First-principles data

compound, space group, system, lab value, functional, result
cubic potassium hexabromostannate, "Fm3̄m, cubic", -, -, PBEsol+D3, theoretical bandgap energy 1.08 eV
In₆PAs₅, "Pm, monoclinic", -, -, MACE-MPA-0 (machine-learned potential), ΔE_f -0.24 eV/atom
TaNb₆N₇, "R3̄, rhombohedral", -, -, optB88-vdW, DOS near E_F (about ±0.4 eV) 0.428 states/eV per atom
Ti₂NbVSi₄, "Pmm2, orthorhombic", -, -, PET-OMat-S (machine-learned potential), mean atomic volume 14.8 Å³/atom
SnSi₂CGe₂, "I4̄m2, tetragonal", -, -, RPBE, ΔE_f 0.47 eV/atom
LiBiV₄O₁₂, "P1̄, triclinic", -, -, LDA+U, mean atomic volume 11.4 Å³/atom
HfWRu₂, "Pmmm, orthorhombic", -, -, SevenNet-l3i5 (machine-learned potential), ΔE_f -0.26 eV/atom
ordered ZnS₀.₅Se₀.₅, "P6₃mc, hexagonal", -, -, WC, theoretical min. direct gap 1.196 eV
TiWN, "P3m1, trigonal", -, -, PBEsol, orientation-averaged ρλ product 10.03 10⁻¹⁶ Ω m²; product of resistivity and electron mean free path in the ab plane 10.36 10⁻¹⁶ Ω m²; ρλ along the c-axis 9.445 10⁻¹⁶ Ω m²; isotropic Poisson ratio (VRH) 0.277; v_L (polycrystal) 6.394 km s⁻¹; aggregate shear-wave velocity V_S 3.552 km s⁻¹
GaInPSb, "C2/m, monoclinic", cell parameters taken from GaInAsSb, -, LDA, theoretical bandgap energy 0.00 eV
Ru₂CoNiSi₈, "R3m, rhombohedral", at 4 GPa, -, PBE, mean atomic volume 13.8 Å³/atom
Y₂TaNbO₈, "C2, monoclinic", +1.2% [100] uniaxial strain, -, PBEsol, mean atomic volume 12.1 Å³/atom
CaCl2-type vanadium dioxide, -, -, -, PBE, DOS near E_F (about ±0.4 eV) 0.545 states/eV per atom; near-E_F spin polarization 85.44 %; highest spin moment of any atom 1.051 μ_B; ΔE (vs. I4/m phase) -35.62 meV/atom
HfPtS₂Se₂, "C2/m, monoclinic", -, -, PBE+D3(BJ), "crystallographic density D_x 7.847 g/cm3; average nearest-neighbor distance ⟨d_NN⟩ 2.485 angstrom; unit-cell parameter a 12.41 angstrom; lattice constant b 3.659 angstrom; unit-cell edge length c 5.998 angstrom; ∠(a, c) of the conventional cell 112.2 °"
ZrTiPd₂Si₄, "Pm, monoclinic", -, -, PBEsol, mean atomic volume 15.4 Å³/atom
portlandite (CaH₂O₂), -, +4.5% isotropic strain within the (0001) plane, "unstrained CaH2O2 (P-3m1): refractive index = 1.574 (at 589 nm); unstrained CaH2O2 (portlandite, P-3m1): size of the birefringence = 0.029 (optically negative)", PBE+D3(BJ), lowest Γ-point phonon frequency excluding acoustic modes (imaginary reported as negative) 227.9 1/cm; average electronic part of the relative permittivity 2.697; long-wavelength refractive index n_∞ averaged over polarisation directions 1.642; birefringence n_∥ − n_⊥ relative to the optic axis -0.092